crystal; case; method; remark; Ea for permeation (highest transition state on the easiest route through the glass vs. the free gas) [eV]; diffusion barrier (highest point on the lowest-barrier path through the glass, relative to the lowest-energy site) [eV]; zero-point energy (ZPE) correction to the energy barrier for permeation [eV]
reduced-density amorphous SiO₂; one CO molecule, at one cell's limiting aperture, a ring window of 8 Si and 8 O atoms, centered 2.76 Å from the closest atom of the undeformed glass, nearest contact C–O 2.85 Å; r2SCAN+rVV10; "not checked against measurements; the glass is a bond-switching model"; -0.14; 0.19; 0.03